1. amorphous In-Ga-Zn-O (In:Ga:Zn = 1:3:6), O atom (bonded to 1 Ga and 3 Zn; 3.89 Å from the defect) at an O vacancy holding two H (charge 0; as two H on metals; the missing O was bonded to 1 In, 1 Ga and 1 Zn; nearest metals Ga at 2.2 Å, Zn at 2.2 Å, In at 2.3 Å, Zn at 3.3 Å and Zn at 3.5 Å): HSE06 on r2SCAN geometries (remark: such values missed their lab check; a learned potential made the glass) ¹⁷O quadrupole coupling C_Q (eQV_zz/h) -2.53 MHz
2. clean AlN(11-20), neutral C atom on N's site, 1.07 nm² cell: r2SCAN+rVV10 (remark: its k-points omit Γ, so the gap may be too wide) highest occupied level of the slab (with C in the third atomic layer, relative to vacuum) -5.72 eV, lowest unoccupied level of the slab (with C in the third atomic layer, relative to vacuum) -4.71 eV, highest occupied level of the slab (with C in the fourth atomic layer, relative to vacuum) -5.89 eV, lowest unoccupied level of the slab (with C in the fourth atomic layer, relative to vacuum) -4.87 eV
3. wurtzite GaN (space group P63mc, no. 186), V_Ga-Si_Ga, charge +1, spin 3/2, about C1 symmetry, nucleus: Si with 4 N at 1.71 to 1.81 Å, part of the defect, 5.15 Å from the atom with the most spin: HSE06 (remark: a state with opposed spins is lower; the ground state is unsure) spin density integrated over the atom's Voronoi cell 0.000 electrons, site-projected net spin of p character (PAW sphere) -0.001 electrons, atomic d spin population ρd (PAW sphere) 0.001 electrons
4. an isolated pair of neutral Ca and V atoms, lowest electronic state found, spin-unrestricted: scalar-relativistic r2SCAN ⟨S**2⟩ at r = 1.8 Å 8.89, ⟨S**2⟩ at r = 2 Å 9.07, ⟨S**2⟩ at r = 2.2 Å 9.18, ⟨S**2⟩ at r = 2.4 Å 9.25
5. clean ruthenium (0001) surface, reaction HfCp(NMe2)3 → Hf(C5H5)(NMe2)2* + NMe2* (HfCp(NMe2)3 = (cyclopentadienyl)tris(dimethylamido)hafnium) at a full inhibitor layer of butanal (bound by butanal → C4H7O* + ½ H2; 3.8 per nm²), lateral cell area: 1.57 nm²: rev-vdW-DF2//r2SCAN+rVV10 (remark: not checked against measurements; an unconfirmed saddle) transition-state level, with the zero of energy at the separated reactants 1.85 eV, surface reaction barrier starting from the adsorbed state 2.44 eV, shift of the transition-state energy by the inhibitor, inhibited less uninhibited surface, each at its best site 3.63 eV
6. the aqueous equilibrium [Zn(NH3)2(H2O)4]²⁺ + NH3 ⇌ [Zn(NH3)3(H2O)3]²⁺ + H2O: r2SCAN-D4/SMD//B3LYP-D4 with 12 explicit outer waters (remark: the same calculation in ωB97M-V/SMD missed its lab check; the method's mean absolute error on like measurements is 1.9 log units) log₁₀ K_bind (25 °C) 2.1
7. initially bare α-quartz SiO2(0001), closed by siloxane bridges, after replacing 3.5 O per nm² by 2 F each, reaction O(surface) + F2(g) → 2 F(surface) + 1/2 O2(g), 1.44 nm² cell: RPBE//r2SCAN+rVV10 (remark: not checked against measurements; a rebuilt layer, which a real surface needn't reach) integral reaction energy at this coverage, averaged from zero coverage -4.54 eV
8. underdense amorphous InGaZnO4 of density 4.75 g/cm³, Zn atom (bonded to 4 O; 3.24 Å from the defect) at interstitial H (charge -1; as a hydroxyl; nearest metals Zn at 2.6 Å, In at 2.7 Å, Ga at 2.7 Å, Zn at 2.8 Å and Ga at 2.9 Å): r2SCAN (remark: not checked against measurements; a learned potential made the glass; metals trap two of the electrons, and in HSE06 such forms are almost never as stable as charge +1; includes a lasting rearrangement of the glass; without the cell's charged background, about 0.2 eV higher per unit of positive charge; with the core hole its sign may differ) Zn 1s XPS binding energy shift (initial-state approximation) referenced to the mean of all Zn sites in the defect-free film 0.01 eV, initial-state contribution to the Zn 1s binding energy shift, referenced to the same atom with no defect present -0.17 eV
9. adsorbed SiH3SiH2SiH2 on Si-terminated TaSi2(10-12): r2SCAN+rVV10//rev-vdW-DF2 (remark: the same calculation in rev-vdW-DF2 missed its lab check; some starts fell apart, so it may be short-lived) ΔE_form (ref. SiH4(g) and H2(g)) -1.74 eV
10. Cl-decorated interface (11.5 Cl/nm²) between the Al and Al2 terminations of θ-CuAl2(110), listed in order from bottom to top, close-packed rows aligned in plane: RPBE (remark: the same calculation in r2SCAN missed its lab check; an idealized interface; a small or negative work is unsure; a lower structure may exist) work of separation W_sep at the weakest plane -0.01 J/m²
11. fcc Ir (space group Fm-3m, no. 225), magnesium–vacancy pair moving on the iridium sublattice, path: the lowest for long-range travel: PBEsol (remark: a rival form or path lies close; this method missed its lab check) activation energy for migration under hydrostatic strain, volume change -1.5% 2.917 eV, activation energy for migration under hydrostatic strain, volume change +1.5% 2.686 eV, activation energy for migration in the most favorable orientation, (111) biaxial strain of -2% 2.904 eV, activation energy for migration in the most favorable orientation, (111) biaxial strain of +2% 2.501 eV, activation energy for migration in the most favorable orientation, uniaxially stressed along [100] to -1% strain 2.735 eV, activation energy for migration in the most favorable orientation, uniaxially stressed along [100] to +1% strain 2.636 eV
12. initially bare Cu(110), after adsorbing 11.2 Cl per nm², removal of one surface atom as CuCl(g), 0.72 nm² cell: r2SCAN+rVV10 (remark: not checked against measurements; a rebuilt layer, which a real surface needn't reach; an upper bound) ΔE_rem (minimum over sites found, any ligands supplied by the surface) 2.92 eV
13. gaseous GaH2Et: PBE0-D3(BJ) d_Ga-H (central atom-ligand bond) 1.560 Å, d_Ga-C (central atom-ligand bond) 1.962 Å, intrinsic atomic orbital partial charge on the central gallium 0.61 e, atoms-in-molecules (AIM) charge of the central Ga atom 1.21 e
14. a 6-atom Rh cluster on bare WC(0001), ending in W, lowest form found, unreacted with the surface: PBEsol (remark: the same calculation in r2SCAN+rVV10 missed its lab check; a larger cell may hold a lower, longer shape) binding energy per atom relative to isolated adatoms (positive = bound) 0.31 eV, ΔE for detaching one adatom to infinite separation on the surface 0.64 eV, energy per atom above the bulk-metal reference -0.37 eV, mean adsorption energy per atom relative to free atoms (positive = exothermic) 7.04 eV, energy cost of dividing into two surface-bound clusters with 4 and 2 atoms 0.84 eV, energy cost of dividing into two surface-bound clusters with 3 and 3 atoms 0.70 eV
15. gas-phase dissociation W(C2Me2)(CO)4 → W(C2Me2)(CO)3 + CO, C2Me2: 2-butyne: PBE0-D3(BJ)//ωB97X-D3(BJ) (remark: not checked against measurements) BDE(0 K) 2.01 eV
16. amorphous Si3N4 terminated with 4.3 F atoms and 4.3 NH groups per nm², etch step (*N)2SiF2 + HF(g) + H2O(g) → (*N)SiF3 + *NH + H2O(g) (HF breaking the Si-N back bond, with H2O as the proton's relay; once the site has reacted with 1 HF), attack on the 1.72 Å bond of the Si with pre-reaction bonds to F (1.58, 1.58 Å) and N (1.72, 1.74 Å), in a cell of 1.16 nm²: r2SCAN+rVV10 (remark: its edge-sharing tetrahedra may be unusually reactive; one patch of a glass that a learned potential made; one site of one small amorphous model; the surface is metastable, as it has a lower form) new Si-F bond length in the product 1.57 Å, new N-H bond length in the product 1.01 Å